Calculations on Ni(CO)4(ads) → Ni(CO)3(ads) + CO(ads) on NiSi(111) (Ni/Si termination, Ni precoverage 7.8 nm⁻²) (supercell area of 1.16 nm²) with rev-vdW-DF2 (remark: the saddle is mainly another motion than the bond's breaking) yield a d(Ni–C) at the transition state for the bond being cleaved of 2.01 Å, a TS imaginary mode frequency with a frozen slab (absolute value) of 28 cm^-1, a q_Bader(ads) at the TS of -0.65 e and a ZPE correction to Ea,fwd of -0.01 eV.